{"compound": "α-quartz SiO2", "space_group": "P3_221, #154", "system": "defect pair of carbon on the silicon site and an oxygen vacancy defect, charge +2, C1 symmetry, local vibrational mode: the highest of 2 found about its light atoms, mainly a stretch of O-C", "method": "r2SCAN", "remark": "its lab check passed, but had no case like this; further local modes may be missing", "harmonic vibrational frequency shift on substituting ¹³C for the defect's ¹²C [cm⁻¹]": -39.2, "harmonic wavenumber shift Δν for ¹⁸O-for-¹⁶O substitution at one oxygen atom 1.27 Å from the defect's carbon [cm⁻¹]": -18.6}
{"compound": "free-standing slab model of the (011) surface of polar orthorhombic Pmn2_1 HfO2 containing 4 cation layers", "system": "indexing cell: 3.4 × 5.1 × 3.8 Å, surfaces: bare, face naming: by as-cut polarization", "method": "r2SCAN+rVV10", "remark": "not checked against measurements; the film left that phase as it relaxed, and what it became depends on the search; the k-mesh can miss a band edge", "IP of the P+ surface [eV]": 6.79, "E_vac − E_VBM at the negative polar surface [eV]": 6.79, "electron affinity (positive polarization face) [eV]": 2.44, "P− surface electron affinity [eV]": 2.45, "calculated electronic band gap (counting any surface states) [eV]": 4.35}
{"compound": "amorphous InGaZnO4", "system": "In atom (neighbours O at 2.10, 2.11, 2.13, 2.16 and 2.35 Å; nearest metal Ga at 3.27 Å; 2.56 Å from the defect) at an O vacancy (charge +2; the missing O was bonded to 3 In and 1 Ga; nearest metals In at 2.2 Å, Ga at 2.4 Å, In at 2.4 Å, In at 2.6 Å and Ga at 3.4 Å)", "method": "HSE06 ΔSCF on r2SCAN geometries", "remark": "not checked against measurements; a learned potential made the glass; without the cell's charged background, about 0.2 eV higher per unit of positive charge", "ΔBE(In 3d) relative to the In mean in the defect-free film [eV]": 0.80}
{"compound": "amorphous Si3N4 with surface densities of 4.3 NH2 and 4.3 NH per nm²", "system": "full inhibitor layer of benzoic acid (bound by PhCOOH + NH2* → C7H5O2* + NH3), in-plane cell area 1.16 nm², areal density of 4.3 molecules/nm²", "method": "rev-vdW-DF2//r2SCAN+rVV10", "remark": "r2SCAN+rVV10 missed its lab check on layers' densities and losses; one patch of a glass that a learned potential made; the slab has a lower form", "average energy change of the reaction per molecule [eV]": -0.71, "reaction energy for returning the most weakly bound molecule to the layer [eV]": -0.51}
{"compound": "Ru(0001) with a terrace Br density of 1.0 per nm²", "system": "etch step *RuBr + *Br → RuBr2(g) (the Ru is an adatom, and takes Br from the terrace), simulation cell with a 1.01 nm² cross-section parallel to the surface", "method": "r2SCAN+rVV10", "interatomic Ru-Br distance in the activated complex (bond made by the reaction) [angstrom]": 3.09, "Ru-Br distance at the transition state, a bond that the reaction breaks, shorter of two [angstrom]": 2.54, "Ru–Br distance at the saddle point, longer of two bonds broken by the reaction [angstrom]": 2.61, "lower bound on the imaginary frequency of the transition state [cm⁻¹]": 66}
{"compound": "complexation equilibrium [Co(H2O)6]²⁺ + H2P2O7²⁻ ⇌ [Co(H2P2O7)(H2O)4] + 2 H2O in water", "system": "ligand, in any protonation state: pyrophosphate", "method": "LC-ωPBE-D3(BJ)/SMD//B3LYP-D4 with no outer waters", "remark": "the same calculation in ωB97M-V/SMD missed its lab check; the method's mean absolute error on like measurements is 8.8 log units", "log K for binding at 25 °C": 13.3}
{"compound": "cubic Cu", "space_group": "Fm-3m, #225", "system": "Ni_Cu at the unstable stacking fault along the 1/2[1-10] slip path on (110)", "method": "r2SCAN", "net atomic charge of Ni from Bader analysis, site nearest the fault plane [e]": -0.10, "distance between nickel and its closest atom, for Ni on the site nearest the fault plane [angstrom]": 2.313, "Bader charge on Ni in the bulk-like region far from the fault [e]": -0.08, "shortest bond length of Ni in the bulk-like region away from the fault [angstrom]": 2.516, "relaxation volume far from the fault [Å^3]": -1.3}
{"compound": "short-circuited Au/o-Hf0.5Zr0.5O2/Au heterostructure (polar Pca2_1 phase, all layers (111)-oriented)", "system": "6 cation layers thick, ordered alloy, fcc Au strained to match the film, abrupt interfaces, single domain, polarization relative to cubic fluorite", "method": "RPBE on r2SCAN+rVV10 geometries", "remark": "the same calculation in r2SCAN+rVV10 missed its lab check; the electrode is strained by up to 7.2%; an electrode reconstructed; includes any change in the interface's bonding", "electron barrier with polarization pointing away from the electrode minus that with it pointing toward the electrode [eV]": 0.34}
{"compound": "amorphous Ga-Zn-O with Ga:Zn = 1:2", "system": "O atom (bonded to 1 Ga and 2 Zn; 3.21 Å from the defect) at an O vacancy (charge +2; the missing O was bonded to 1 Ga and 2 Zn; nearest metals Zn at 2.5 Å, Zn at 2.5 Å, Ga at 2.9 Å, Ga at 3.1 Å and Ga at 3.4 Å)", "method": "HSE06 on r2SCAN geometries", "remark": "such values missed their lab check; a learned potential made the glass; includes a lasting rearrangement of the glass", "¹⁷O QCC (C_Q) [MHz]": -4.92}
{"compound": "the gas-phase reaction CoCp(CO) + Si(OH)(OSiH3)3 → CoH(OSi(OSiH3)3)Cp(CO)", "system": "second reactant: a molecular model of a lone silanol; surface modeled: silica", "method": "ωB97X-D3(BJ)", "ΔS_r(T = 298 K, P = 1 bar) [J/(mol K)]": -234.8, "zero-point vibrational energy contribution to the heat of reaction [kJ mol⁻¹]": 4.8}
{"compound": "alpha-Al2O3", "space_group": "R-3c", "system": "Ga on Al's site, charge -1, spin 1/2, about C3 symmetry, nucleus: O with 4 Al at 1.82 to 2.03 Å, 4.2 Å from the atom with the most spin, mean of 3 alike", "method": "r2SCAN on HSE06 geometries", "remark": "this charge is never the stable one; the sign means little, as η is near 1", "nuclear quadrupole coupling constant of ¹⁷O [MHz]": 2.05}
{"compound": "wz-GaN:Zn,Si with 25% Zn and 25% Si as percentages of all cation sites", "system": "unstressed single-domain crystal, disorder represented by a single Ga24Zn12Si12N48 quasirandom cell", "method": "r2SCAN+rVV10", "remark": "this method missed its lab check", "piezoelectric charge coefficient (d33) [pm/V]": 2.7, "piezoelectric charge coefficient (d31) [pm/V]": -1.4, "piezoelectric charge coefficient (d15) [pm/V]": -3.0, "effective piezoelectric coefficient d33,f of a clamped film along c [pm/V]": 1.98}